Computed values

Within r2SCAN+rVV10, 4H-SiC(000-1), with one H on each top C atom, after adsorbing 8.1 H per nm² (0.98 nm² cell) (remark: a rebuilt layer, which a real surface needn't reach; on the hexagonally stacked one of this polytype's two terraces) is found to have a mean Bader charge (added H bonded to 1 C) of -0.01 e and a mean H-C bond length (added H bonded to 1 C) of 1.084 Å.

Within HSE06 ΔSCF on r2SCAN+rVV10 geometries, a surface Hf atom (bonded to 6 O; 0.9 Å below the adsorbate-free surface's top heavy atom) beside reacted SiH3(NiPr2) (split into C6H16NSi (on Hf and O) and H (on Hf)) on clean (001)-oriented monoclinic HfO₂ surface (adsorbate coverage of 0.95 per nm²) (remark: its lab check passed, but had no case like this; the surface is metastable, as it has a lower form; other products may be lower; less sure for a transition metal in a compound) is found to have a core-level Hf 4f7/2 binding-energy shift (relative to the substrate's own line) of -0.04 eV.

A C atom (in CH3; bonded to 3 H, and to Si of the surface; one of 2 alike) of reacted InMe3 (split into CH3In (on Si) and 2 × CH3 (on Si)) on bare Si(111), with adatoms and rest atoms (2×2) (coverage 0.65 per nm²) was studied in r2SCAN+rVV10 (remark: the real surface's full reconstruction is left out; other products may be lower), where its bond length C-H equals 1.09 Å, its bond length C-Si (to the surface) equals 1.89 Å and its height above the adsorbate-free surface's top heavy atom equals 0.8 Å.

gaseous Rh(Me-amd)(C2H4) (name: (N,N'-dimethylacetamidinato)(ethylene)rhodium) was studied in binary-encounter-Bethe (BEB) theory on G0W0 levels//ωB97X-D3(BJ) (remark: not checked against measurements), where its electron-impact ionization rate coefficient (Maxwellian electrons, kT = 2 eV) equals 2.3e-15 m³/s, its electron-impact ionization rate coefficient (Maxwellian electrons, kT = 3 eV) equals 1.2e-14 m³/s, its electron-impact ionization rate coefficient (Maxwellian electrons, kT = 5 eV) equals 5.7e-14 m³/s and its electron-impact ionization rate coefficient (Maxwellian electrons, kT = 10 eV) equals 2.4e-13 m³/s.